Relaxed structures from a DFT study of these cases:
- a regular Si-Si bond with added NH near the interface of SiO2 on relaxed Si0.25Ge0.75(001)
- a regular Si-Si bond near the interface of SiO2 on relaxed Si0.25Ge0.75(001)

They can include metastable forms and reference structures, such as a clean host or a free molecule. Learned potentials proposed many of the starting structures, and made any amorphous part.

A periodic cell (Ge70H5NO72Si66, charge -2), relaxed in r2SCAN:
214
Lattice="11.2212 0 0 0 11.2212 0 0.0683 0.5976 30.4881" pbc="T T T"
O 10.586 5.465 0.025
H 2.633 8.393 0.076
N 4.992 6.434 0.267
O 5.126 9.109 0.341
O 11.15 0.347 0.431
Ge 6.629 1.11 0.53
Si 7.896 7.433 0.494
O 3.554 11.124 0.464
Si 4.397 4.858 0.6
Ge 1.589 7.398 0.565
Si 10.043 10.406 0.823
Si 0.985 1.512 0.884
Si 9.622 4.538 0.962
Si 5.674 7.782 1.194
Ge 5.63 3.056 1.801
Si 2.782 0.396 1.86
Ge 2.677 5.731 1.996
Ge 0.022 8.666 1.976
Ge 8.256 0.091 2.085
Ge 10.997 3.029 2.158
Ge 8.362 5.958 2.29
Ge 4.285 7.224 3.209
Ge 4.218 1.676 3.309
Ge 6.872 9.662 3.253
Ge 1.566 10.03 3.302
Ge 9.64 1.558 3.502
Ge 7.022 4.31 3.451
Ge 1.325 4.368 3.466
Ge 9.899 7.313 3.542
Ge 0.014 0.141 4.742
Ge 5.649 0.118 4.653
Ge 5.553 5.764 4.747
Si 2.941 8.626 4.691
Si 2.826 3.008 4.775
Si 8.444 8.695 4.825
Si 8.399 3.002 4.911
Ge 0.013 5.821 4.902
Ge 1.424 1.59 6.133
Ge 7.058 7.19 6.116
Ge 1.524 7.26 6.147
Si 4.237 10.015 6.107
Ge 6.991 1.553 6.168
Si 4.188 4.386 6.169
Si 9.808 4.39 6.221
Si 9.85 9.99 6.187
Ge 2.838 0.15 7.534
Ge 5.625 8.619 7.507
Ge 8.464 0.171 7.56
Ge 5.59 2.988 7.558
Ge 11.233 2.993 7.559
Ge 2.849 5.795 7.574
Ge 8.419 5.783 7.587
Ge 0.04 8.618 7.565
Ge 4.198 1.589 8.995
Ge 9.838 1.591 9.001
Ge 1.435 4.375 8.988
Ge 7.035 4.354 9.007
Ge 4.24 7.226 8.982
Ge 9.828 7.209 8.992
Ge 1.458 9.983 9.014
Ge 7.053 9.978 8.969
Si 2.839 3.006 10.389
Si 8.468 2.986 10.39
Ge 5.608 5.778 10.394
Ge 11.21 5.751 10.395
Si 2.864 8.597 10.402
Si 8.431 8.609 10.375
Ge 5.633 11.386 10.391
Ge 11.243 11.387 10.418
Si 9.803 9.97 11.738
Ge 1.463 1.623 11.796
Ge 7.079 1.605 11.785
Si 9.822 4.341 11.782
Si 4.205 4.38 11.766
Ge 1.449 7.163 11.755
Ge 7.036 7.203 11.77
Si 4.245 9.975 11.761
Ge 8.426 5.739 13.144
Ge 11.179 8.551 13.086
Ge 11.243 3.017 13.219
Ge 5.652 3.062 13.157
Ge 2.821 5.723 13.208
Ge 5.592 8.583 13.193
Ge 2.906 11.396 13.151
Ge 8.48 11.371 13.184
Ge 1.392 9.963 14.419
Ge 4.339 1.615 14.58
Ge 9.844 1.604 14.633
Ge 9.839 7.096 14.557
Ge 4.143 7.193 14.636
Ge 7.089 9.924 14.587
Ge 1.448 4.346 14.732
Ge 7 4.468 14.678
Si 8.512 8.53 15.941
Si 2.664 8.598 15.921
Si 8.427 3.023 15.983
Ge 0.085 11.351 15.96
Ge 5.758 11.371 16
Si 2.883 2.876 16.054
Ge 11.246 5.824 16.14
Ge 5.569 5.927 16.147
Ge 3.772 10.372 17.036
Si 2.043 0.862 17.133
Si 10.319 9.508 17.112
Si 7.222 1.55 17.335
Si 0.842 7.835 17.265
Si 4.274 4.299 17.383
Si 7.068 7.389 17.44
Ge 9.904 4.21 17.484
H 10.921 3.168 17.978
O 8.429 0.899 18.287
O 7.745 6.28 18.417
Si 5.563 2.67 18.535
O 3.321 5.076 18.526
O 6.506 8.549 18.485
H 3.97 10.018 18.509
O 9.897 9.927 18.659
O 1.871 0.807 18.8
O 1.04 7.706 18.921
O 4.383 1.612 18.99
Si 8.897 5.499 19.234
Si 9.023 11.082 19.374
Si 2.947 1.583 19.73
O 0.912 5.216 19.673
Si 2.403 4.622 19.78
O 9.962 6.606 19.789
O 2.297 3.039 19.883
O 6.243 3.181 19.918
Si 0.343 6.702 19.982
Si 6.678 9.161 19.974
O 7.725 10.386 20.061
O 9.997 0.62 20.449
O 8.179 4.826 20.535
O 5.235 9.693 20.522
Si 6.729 4.263 20.992
O 5.608 5.429 21.047
O 7.175 8.013 21.026
O 3.21 0.98 21.191
O 3.005 5.121 21.184
O 3.996 7.505 21.289
O 0.688 7.148 21.493
Si 4.25 5.969 21.723
Si 4.445 8.984 21.757
Si 10.58 11.456 21.923
O 10.069 9.936 22.122
O 3.143 9.812 22.211
O 0.968 11.438 22.184
O 6.851 3.49 22.39
Si 2.578 11.33 22.384
Si 6.965 7.989 22.638
O 5.561 8.778 22.943
O 9.924 1.237 22.999
Si 0.532 6.896 23.079
O 6.926 6.474 23.182
O 4.258 5.811 23.331
O 11.044 5.485 23.405
O 8.179 8.684 23.402
Si 9.703 9.155 23.48
O 10.789 8.009 23.72
O 3.124 0.627 23.814
O 1.965 6.977 23.803
Si 6.584 3.036 23.913
O 5.188 2.249 24.065
O 7.709 1.949 24.315
Si 9.324 1.952 24.318
O 9.773 3.48 24.269
Si 3.234 6.275 24.505
Si 10.143 4.982 24.656
Si 7.209 5.916 24.688
O 9.752 10.143 24.714
O 6.637 4.399 24.805
Si 4.108 1.36 24.883
O 8.812 5.88 24.859
O 2.814 4.97 25.34
O 3.949 7.367 25.447
O 9.832 1.261 25.688
O 3.192 2.395 25.707
O 6.535 6.96 25.735
O 4.827 11.558 25.926
O 10.981 5.028 26.018
Si 10.286 10.953 25.971
O 0.678 10.881 26.072
Si 3.246 3.841 26.412
Si 5.196 7.56 26.467
O 5.257 9.128 26.88
O 4.715 4.153 27.007
Si 4.552 10.569 27.214
O 9.652 10.276 27.285
O 2.944 10.405 27.277
Si 1.489 11.042 27.478
O 2.24 3.84 27.646
Si 10.73 5.013 27.621
O 4.964 6.658 27.788
O 1.443 1.375 27.866
O 9.195 5.406 27.931
O 11.008 3.51 28.192
Si 5.183 5.097 28.242
O 0.547 6.11 28.223
Si 1.253 2.86 28.455
O 6.742 4.803 28.489
O 0.71 10.198 28.605
O 5.023 11.173 28.645
Si 10.356 9.778 28.666
O 10.36 8.181 28.855
Si 8.086 5.452 29.13
Si 0.173 7.074 29.496
O 4.291 4.814 29.558
O 7.779 6.946 29.634
H 7.391 2.175 29.735
H 5.315 7.168 29.782
O 9.586 10.57 29.817
O 1.612 2.853 30.014
Si 5.056 11.229 30.321
O 8.615 4.503 30.351

A periodic cell (Ge70H5NO72Si66), relaxed in r2SCAN:
214
Lattice="11.2212 0 0 0 11.2212 0 0.0683 0.5976 30.4881" pbc="T T T"
O 10.672 5.548 0.038
H 2.709 8.473 0.003
O 11.134 0.313 0.357
O 3.564 11.172 0.421
Ge 6.651 1.172 0.513
Ge 1.667 7.457 0.466
O 5.322 9.33 0.466
H 6.617 4.583 0.579
N 5.965 5.369 0.646
Si 4.475 4.53 0.665
Si 7.058 6.684 0.678
Si 0.972 1.482 0.809
Si 10.081 10.368 0.833
Si 9.697 4.548 0.868
Si 5.901 8.443 1.717
Si 2.753 0.365 1.82
Ge 2.829 5.809 1.849
Ge 8.342 0.2 2.022
Ge 5.526 2.808 1.979
Ge 0.106 8.652 1.967
Ge 11.049 3.037 2.086
Ge 8.472 5.836 2.347
Ge 4.316 7.234 3.22
Ge 1.439 4.396 3.344
Ge 7.067 9.84 3.341
Ge 1.59 10.019 3.313
Ge 4.136 1.497 3.42
Ge 9.71 1.609 3.504
Ge 7.008 4.229 3.461
Ge 9.966 7.291 3.506
Ge 0.041 0.144 4.736
Ge 5.591 5.744 4.739
Si 2.941 8.603 4.714
Ge 5.604 11.269 4.749
Si 2.824 2.996 4.766
Ge 0.078 5.772 4.842
Si 8.502 8.618 4.835
Si 8.411 2.979 4.926
Ge 1.431 1.594 6.142
Si 4.199 4.368 6.149
Ge 1.523 7.224 6.144
Ge 7.067 7.163 6.127
Ge 7.015 1.513 6.178
Si 9.847 4.373 6.198
Si 4.232 9.934 6.174
Si 9.87 9.993 6.175
Ge 5.598 2.965 7.545
Ge 2.849 11.367 7.542
Ge 0.018 2.979 7.571
Ge 2.859 5.768 7.571
Ge 8.459 5.764 7.573
Ge 0.047 8.597 7.555
Ge 5.643 8.57 7.551
Ge 8.476 11.363 7.576
Ge 4.212 1.576 9
Ge 9.848 1.573 9.007
Ge 7.056 4.333 8.985
Ge 1.446 4.359 8.992
Ge 4.245 7.183 8.998
Ge 9.841 7.196 8.994
Ge 1.462 9.97 9.006
Ge 7.063 9.956 8.987
Si 2.849 2.992 10.391
Si 8.473 2.969 10.386
Ge 5.626 5.742 10.393
Ge 11.224 5.739 10.395
Si 2.867 8.58 10.394
Si 8.445 8.59 10.385
Ge 0.032 11.37 10.422
Ge 5.645 11.375 10.396
Si 9.812 9.957 11.743
Ge 1.472 1.61 11.797
Ge 7.087 1.595 11.789
Si 9.828 4.329 11.776
Si 4.217 4.359 11.77
Ge 1.456 7.153 11.757
Ge 7.044 7.182 11.769
Si 4.247 9.961 11.755
Ge 8.433 5.724 13.146
Ge 11.186 8.539 13.091
Ge 5.661 3.047 13.164
Ge 11.247 3.006 13.215
Ge 2.83 5.711 13.203
Ge 5.597 8.57 13.186
Ge 2.914 11.385 13.15
Ge 8.488 11.362 13.185
Ge 1.398 9.957 14.416
Ge 4.345 1.603 14.582
Ge 9.848 1.599 14.634
Ge 9.841 7.085 14.559
Ge 4.146 7.184 14.63
Ge 7.09 9.917 14.582
Ge 1.452 4.339 14.728
Ge 7.005 4.459 14.682
Si 8.511 8.523 15.936
Si 2.671 8.594 15.913
Si 2.887 2.868 16.047
Si 8.435 3.018 15.987
Ge 0.09 11.344 15.952
Ge 5.761 11.362 16
Ge 11.249 5.814 16.139
Ge 5.569 5.919 16.141
Ge 3.775 10.366 17.034
Si 2.046 0.857 17.129
Si 10.317 9.507 17.107
Si 7.218 1.549 17.338
Si 0.844 7.834 17.254
Si 4.268 4.298 17.382
Si 7.064 7.382 17.436
Ge 9.912 4.202 17.492
H 10.934 3.159 17.971
O 8.423 0.893 18.279
O 7.742 6.258 18.389
Si 5.556 2.672 18.542
O 3.302 5.085 18.502
O 6.5 8.534 18.48
H 3.978 10.008 18.503
O 9.901 9.933 18.648
O 1.868 0.806 18.79
O 1.04 7.717 18.904
O 4.373 1.617 18.988
Si 8.896 5.504 19.231
Si 9.016 11.078 19.373
Si 2.933 1.594 19.725
O 0.902 5.237 19.672
O 2.276 3.05 19.85
Si 2.39 4.633 19.767
O 9.953 6.627 19.76
O 6.245 3.189 19.915
Si 0.332 6.725 19.973
Si 6.666 9.152 19.973
O 7.72 10.371 20.048
O 9.979 0.619 20.453
O 8.176 4.84 20.533
O 5.223 9.695 20.506
Si 6.728 4.273 20.993
O 7.153 8.006 21.031
O 5.602 5.434 21.053
O 3.187 1.004 21.192
O 3.003 5.122 21.168
O 3.98 7.514 21.275
O 0.66 7.196 21.478
Si 4.239 5.98 21.713
Si 4.426 8.995 21.744
Si 10.559 11.47 21.931
O 3.129 9.829 22.2
O 10.023 9.966 22.163
O 0.947 11.438 22.177
O 6.863 3.497 22.39
Si 2.554 11.342 22.376
Si 6.932 7.992 22.642
O 5.535 8.793 22.937
O 9.923 1.262 23.011
Si 0.494 6.932 23.061
O 6.872 6.484 23.208
O 10.967 5.53 23.349
O 4.231 5.834 23.323
O 8.15 8.669 23.413
Si 9.661 9.169 23.509
O 10.776 8.047 23.739
O 3.084 0.645 23.815
O 1.923 6.978 23.793
Si 6.577 3.035 23.904
O 5.191 2.223 24.034
O 7.713 1.971 24.336
Si 9.325 1.972 24.33
O 9.79 3.495 24.305
Si 3.201 6.295 24.489
Si 10.109 5.021 24.622
Si 7.153 5.914 24.705
O 6.59 4.393 24.806
O 9.659 10.123 24.777
Si 4.093 1.372 24.859
O 8.759 5.876 24.878
O 2.799 4.988 25.33
O 3.9 7.384 25.453
O 9.838 1.271 25.7
O 3.225 2.426 25.71
O 6.474 6.93 25.786
O 4.782 11.561 25.92
O 10.998 5.123 25.961
Si 10.232 10.954 25.996
O 0.623 10.803 26.105
Si 3.263 3.877 26.398
Si 5.135 7.573 26.484
O 5.212 9.146 26.881
O 4.717 4.23 27.015
Si 4.514 10.583 27.199
O 2.907 10.442 27.353
O 9.59 10.353 27.357
Si 1.435 11.055 27.49
O 2.245 3.857 27.629
Si 10.767 5.094 27.551
O 1.354 1.408 27.793
O 9.255 5.589 27.882
O 4.871 6.733 27.851
O 10.987 3.591 28.151
Si 5.167 5.181 28.249
O 0.625 6.129 28.197
Si 1.219 2.892 28.389
O 6.764 4.974 28.428
O 5.035 11.182 28.633
Si 10.317 9.776 28.682
O 0.648 10.276 28.674
O 10.398 8.175 28.798
Si 8.123 5.606 29.032
Si 0.235 7.106 29.435
O 4.295 4.764 29.559
O 7.86 7.105 29.665
H 7.382 2.429 29.796
O 9.502 10.36 29.945
O 1.583 2.836 29.956
O 8.652 4.622 30.242
Si 5.084 11.366 30.266

A periodic cell (Ge70H5NO72Si66, charge -1, net moment 1 μB), relaxed in r2SCAN:
214
Lattice="11.2212 0 0 0 11.2212 0 0.0683 0.5976 30.4881" pbc="T T T"
O 10.614 5.458 0.033
H 2.648 8.393 0.063
N 5.032 6.458 0.306
O 5.17 9.136 0.297
O 11.134 0.328 0.388
Ge 6.642 1.13 0.508
O 3.568 11.116 0.456
Si 4.412 4.872 0.612
Si 7.752 7.215 0.599
Ge 1.596 7.405 0.553
Si 10.044 10.4 0.843
Si 0.987 1.478 0.856
Si 9.686 4.475 0.94
Si 5.604 7.855 1.243
Si 2.787 0.39 1.844
Ge 5.632 3.057 1.794
Ge 2.669 5.729 1.983
Ge 0.055 8.676 1.99
Ge 8.256 0.11 2.079
Ge 11.03 2.984 2.16
Ge 8.478 5.85 2.35
Ge 4.25 7.205 3.229
Ge 6.873 9.676 3.236
Ge 4.214 1.677 3.302
Ge 1.581 10.048 3.315
Ge 9.644 1.553 3.512
Ge 7.003 4.291 3.463
Ge 1.332 4.361 3.462
Ge 9.929 7.331 3.557
Ge 5.64 0.117 4.649
Si 2.94 8.638 4.709
Ge 0.017 0.144 4.753
Si 2.83 3.007 4.774
Ge 5.562 5.773 4.757
Si 8.434 8.697 4.815
Si 8.402 3 4.917
Ge 0.025 5.814 4.905
Ge 1.429 1.595 6.138
Ge 7.063 7.198 6.123
Si 4.242 10.022 6.117
Ge 6.989 1.547 6.165
Si 4.19 4.384 6.167
Si 9.811 4.393 6.223
Ge 1.526 7.256 6.154
Si 9.848 9.989 6.184
Ge 2.839 0.156 7.54
Ge 5.628 8.624 7.514
Ge 8.465 0.173 7.56
Ge 5.591 2.986 7.557
Ge 11.236 2.996 7.563
Ge 2.856 5.794 7.579
Ge 8.423 5.785 7.588
Ge 0.039 8.617 7.565
Ge 4.2 1.592 8.998
Ge 9.839 1.593 9
Ge 1.438 4.378 8.99
Ge 7.035 4.354 9.004
Ge 4.243 7.228 8.984
Ge 9.83 7.209 8.995
Ge 1.456 9.986 9.013
Ge 7.055 9.982 8.973
Si 2.84 3.009 10.391
Si 8.468 2.988 10.388
Ge 5.61 5.778 10.393
Ge 11.213 5.752 10.397
Si 2.862 8.6 10.4
Si 8.434 8.611 10.377
Ge 0.022 11.39 10.419
Ge 5.635 11.39 10.393
Si 9.804 9.973 11.738
Ge 1.464 1.625 11.797
Ge 7.08 1.609 11.786
Si 9.822 4.343 11.78
Si 4.206 4.383 11.766
Ge 1.45 7.166 11.755
Ge 7.037 7.204 11.769
Si 4.244 9.977 11.76
Ge 8.426 5.74 13.144
Ge 11.179 8.554 13.085
Ge 11.242 3.019 13.218
Ge 5.653 3.065 13.156
Ge 2.821 5.726 13.207
Ge 5.592 8.585 13.191
Ge 2.906 11.399 13.151
Ge 8.481 11.375 13.183
Ge 1.391 9.965 14.417
Ge 4.34 1.619 14.579
Ge 9.843 1.607 14.632
Ge 9.838 7.099 14.556
Ge 4.142 7.195 14.634
Ge 7.088 9.928 14.584
Ge 1.448 4.35 14.73
Ge 7 4.471 14.677
Si 8.51 8.533 15.937
Si 2.664 8.601 15.919
Si 2.882 2.88 16.05
Si 8.428 3.026 15.983
Ge 0.082 11.352 15.955
Ge 5.758 11.375 15.997
Ge 11.244 5.826 16.138
Ge 5.567 5.927 16.144
Ge 3.772 10.376 17.031
Si 2.041 0.865 17.124
Si 10.315 9.512 17.111
Si 7.221 1.554 17.336
Si 0.84 7.839 17.263
Si 4.271 4.301 17.384
Si 7.065 7.39 17.436
Ge 9.905 4.213 17.485
H 10.923 3.169 17.971
O 8.425 0.903 18.285
O 7.746 6.281 18.407
Si 5.557 2.67 18.536
O 3.317 5.079 18.523
O 6.496 8.547 18.476
H 3.971 10.023 18.503
O 9.893 9.932 18.655
O 1.863 0.807 18.788
O 1.035 7.71 18.917
O 4.375 1.611 18.978
Si 8.894 5.503 19.233
Si 9.013 11.082 19.374
Si 2.939 1.583 19.72
O 0.908 5.22 19.668
Si 2.397 4.622 19.776
O 9.958 6.609 19.788
O 2.288 3.039 19.87
O 6.233 3.177 19.922
Si 0.339 6.706 19.98
Si 6.665 9.159 19.968
O 7.713 10.383 20.051
O 9.979 0.613 20.459
O 8.17 4.827 20.529
O 5.222 9.689 20.515
Si 6.723 4.263 20.992
O 7.164 8.01 21.019
O 5.6 5.426 21.05
O 3.2 0.977 21.18
O 2.999 5.113 21.184
O 3.98 7.501 21.279
O 0.686 7.152 21.49
Si 4.24 5.969 21.719
Si 4.43 8.98 21.748
Si 10.566 11.45 21.93
O 10.059 9.933 22.147
O 3.132 9.812 22.209
O 0.956 11.437 22.174
O 6.856 3.49 22.391
Si 2.564 11.329 22.372
Si 6.951 7.985 22.63
O 5.545 8.768 22.936
O 9.915 1.224 23.017
Si 0.52 6.891 23.074
O 6.918 6.468 23.174
O 4.247 5.821 23.329
O 11.033 5.475 23.386
O 8.157 8.682 23.402
Si 9.683 9.142 23.495
O 10.767 7.991 23.723
O 3.099 0.638 23.803
O 1.946 6.975 23.812
Si 6.578 3.034 23.909
O 5.185 2.237 24.055
Si 9.319 1.941 24.334
O 7.706 1.957 24.33
O 9.797 3.46 24.301
Si 3.223 6.279 24.503
Si 10.141 4.978 24.643
Si 7.198 5.91 24.677
O 6.615 4.397 24.803
O 9.722 10.098 24.757
Si 4.093 1.36 24.865
O 8.8 5.86 24.853
O 2.813 4.974 25.345
O 3.938 7.364 25.458
O 9.815 1.236 25.705
O 3.198 2.401 25.706
O 6.531 6.958 25.729
O 4.788 11.543 25.911
O 10.989 5.058 26.003
Si 10.257 10.929 25.996
O 0.65 10.837 26.106
Si 3.252 3.845 26.409
Si 5.196 7.564 26.46
O 5.25 9.13 26.883
O 4.717 4.166 27.017
Si 4.531 10.566 27.202
O 9.621 10.285 27.334
O 2.925 10.384 27.32
Si 1.468 11.022 27.5
O 2.251 3.834 27.649
Si 10.747 5.017 27.598
O 4.99 6.676 27.802
O 1.433 1.363 27.86
O 9.213 5.415 27.931
O 11.01 3.512 28.17
Si 5.19 5.112 28.241
O 0.567 6.103 28.22
Si 1.252 2.853 28.437
O 6.748 4.801 28.508
O 5.023 11.197 28.621
Si 10.332 9.755 28.693
O 0.676 10.209 28.651
O 10.35 8.155 28.87
Si 8.111 5.414 29.123
Si 0.19 7.062 29.487
O 4.304 4.852 29.569
H 7.413 2.197 29.72
O 7.805 6.914 29.664
H 5.307 7.21 29.81
O 9.529 10.445 29.898
O 1.6 2.844 30.001
O 8.651 4.473 30.342
Si 5.066 11.262 30.284

A periodic cell (Ge70H5NO72Si66, charge -1, net moment 1 μB), relaxed in r2SCAN:
214
Lattice="11.2212 0 0 0 11.2212 0 0.0683 0.5976 30.4881" pbc="T T T"
O 10.651 5.542 0.03
H 2.693 8.458 0
O 11.115 0.303 0.349
O 3.549 11.158 0.412
Ge 6.638 1.152 0.523
Ge 1.657 7.444 0.48
O 5.306 9.309 0.456
H 6.608 4.561 0.588
N 5.956 5.349 0.636
Si 4.464 4.508 0.671
Si 7.046 6.666 0.681
Si 0.957 1.467 0.808
Si 10.069 10.354 0.841
Si 9.688 4.537 0.872
Si 5.892 8.426 1.712
Si 2.74 0.356 1.815
Ge 2.822 5.791 1.854
Ge 8.332 0.182 2.031
Ge 5.514 2.79 1.985
Ge 0.096 8.644 1.974
Ge 11.04 3.025 2.084
Ge 8.463 5.825 2.351
Ge 4.308 7.222 3.22
Ge 7.051 9.82 3.344
Ge 1.585 10.012 3.312
Ge 4.113 1.488 3.424
Ge 1.426 4.384 3.35
Ge 9.701 1.599 3.507
Ge 6.998 4.216 3.466
Ge 9.953 7.286 3.514
Ge 0.038 0.141 4.738
Ge 5.587 5.736 4.742
Si 2.938 8.597 4.716
Ge 5.594 11.263 4.742
Si 2.814 2.995 4.764
Ge 0.069 5.765 4.843
Si 8.49 8.613 4.835
Si 8.406 2.971 4.933
Ge 1.427 1.591 6.146
Ge 1.516 7.219 6.142
Ge 7.061 7.154 6.133
Ge 7.003 1.504 6.179
Si 4.19 4.363 6.15
Si 9.842 4.364 6.206
Si 4.23 9.926 6.177
Si 9.862 9.988 6.172
Ge 5.591 2.962 7.548
Ge 5.647 8.573 7.547
Ge 2.848 11.36 7.544
Ge 0.019 2.98 7.572
Ge 2.859 5.77 7.569
Ge 8.457 5.757 7.58
Ge 0.041 8.595 7.556
Ge 8.475 11.365 7.572
Ge 4.207 1.573 9.006
Ge 9.845 1.575 9.007
Ge 7.051 4.327 8.992
Ge 1.446 4.361 8.995
Ge 4.247 7.185 8.998
Ge 9.838 7.196 9
Ge 1.459 9.965 9.011
Ge 7.064 9.957 8.986
Si 2.852 2.996 10.395
Si 8.475 2.971 10.39
Ge 5.628 5.746 10.394
Ge 11.226 5.745 10.4
Si 2.871 8.586 10.394
Si 8.447 8.596 10.388
Ge 0.038 11.376 10.417
Ge 5.649 11.378 10.399
Si 9.824 9.96 11.742
Ge 1.472 1.615 11.799
Ge 7.09 1.597 11.798
Si 9.828 4.336 11.778
Si 4.224 4.361 11.775
Ge 1.465 7.157 11.758
Ge 7.046 7.188 11.772
Si 4.247 9.967 11.757
Ge 11.196 8.545 13.091
Ge 2.921 11.396 13.149
Ge 0.032 3.02 13.215
Ge 5.67 3.057 13.171
Ge 2.839 5.715 13.207
Ge 8.437 5.731 13.153
Ge 5.602 8.581 13.187
Ge 8.502 11.37 13.185
Ge 1.404 9.967 14.421
Ge 4.351 1.609 14.588
Ge 9.858 1.61 14.638
Ge 9.85 7.093 14.565
Ge 4.151 7.195 14.634
Ge 7.103 9.923 14.584
Ge 1.46 4.344 14.734
Ge 7.008 4.466 14.695
Si 8.527 8.529 15.942
Si 2.674 8.604 15.922
Si 8.442 3.027 15.992
Ge 0.098 11.352 15.963
Ge 5.775 11.371 16.002
Si 2.896 2.876 16.055
Ge 0.039 5.829 16.145
Ge 5.578 5.936 16.146
Ge 3.787 10.375 17.037
Si 2.059 0.861 17.136
Si 10.327 9.513 17.114
Si 7.228 1.557 17.342
Si 0.848 7.848 17.264
Si 4.274 4.311 17.384
Si 7.072 7.399 17.441
Ge 9.918 4.218 17.494
H 10.933 3.179 17.998
O 8.43 0.913 18.303
O 7.74 6.279 18.412
Si 5.565 2.686 18.535
O 3.312 5.097 18.516
O 6.516 8.557 18.491
H 3.986 10.019 18.508
O 9.908 9.944 18.658
O 1.882 0.812 18.802
O 1.052 7.732 18.919
O 4.388 1.633 19.007
Si 8.902 5.518 19.234
Si 9.027 11.089 19.381
Si 2.944 1.606 19.731
O 0.909 5.249 19.689
Si 2.397 4.643 19.773
O 9.959 6.639 19.774
O 2.281 3.059 19.864
O 6.261 3.205 19.908
Si 0.339 6.739 19.979
Si 6.68 9.166 19.981
O 7.737 10.382 20.072
O 9.992 0.627 20.465
O 8.188 4.855 20.545
O 5.238 9.708 20.522
Si 6.739 4.281 20.991
O 7.159 8.012 21.039
O 5.61 5.439 21.065
O 3.192 1.015 21.202
O 3.009 5.128 21.18
O 3.99 7.519 21.279
O 0.663 7.209 21.489
Si 4.245 5.985 21.718
Si 4.436 9 21.748
Si 10.568 11.473 21.939
O 3.138 9.833 22.204
O 10.028 9.971 22.176
O 0.955 11.435 22.188
O 6.871 3.497 22.387
Si 2.563 11.345 22.379
Si 6.936 7.992 22.647
O 5.54 8.792 22.948
O 9.938 1.266 23.023
Si 0.492 6.939 23.068
O 6.875 6.484 23.213
O 4.235 5.845 23.33
O 10.959 5.539 23.352
O 8.154 8.664 23.42
Si 9.662 9.172 23.518
O 3.091 0.642 23.821
O 1.921 6.976 23.803
O 10.781 8.056 23.755
Si 6.582 3.034 23.9
O 5.199 2.218 24.032
O 7.718 1.97 24.335
Si 9.332 1.975 24.337
O 9.792 3.499 24.314
Si 3.199 6.29 24.494
Si 10.108 5.027 24.629
Si 7.151 5.912 24.709
O 6.591 4.389 24.805
O 9.641 10.129 24.785
Si 4.102 1.368 24.862
O 8.756 5.877 24.886
O 2.794 4.976 25.323
O 3.891 7.373 25.47
O 9.839 1.274 25.709
O 3.236 2.422 25.713
O 6.467 6.924 25.789
O 4.791 11.555 25.92
O 10.999 5.132 25.963
Si 10.226 10.954 26.003
O 0.616 10.792 26.099
Si 3.262 3.873 26.4
Si 5.131 7.565 26.494
O 5.211 9.14 26.879
O 4.713 4.238 27.012
Si 4.512 10.577 27.199
O 2.903 10.436 27.332
O 9.587 10.355 27.364
Si 1.431 11.048 27.483
O 2.24 3.848 27.626
Si 10.763 5.09 27.555
O 1.351 1.402 27.773
O 9.249 5.579 27.881
O 4.873 6.731 27.863
O 10.981 3.579 28.136
O 0.624 6.117 28.203
Si 5.165 5.175 28.259
Si 1.212 2.881 28.384
O 6.762 4.962 28.422
O 5.024 11.173 28.631
Si 10.317 9.769 28.687
O 0.648 10.274 28.669
O 10.402 8.167 28.783
Si 8.118 5.594 29.036
Si 0.231 7.1 29.44
O 4.286 4.748 29.558
O 7.853 7.092 29.665
H 7.361 2.405 29.798
O 1.569 2.818 29.948
O 9.498 10.343 29.948
O 8.648 4.606 30.24
Si 5.073 11.352 30.27
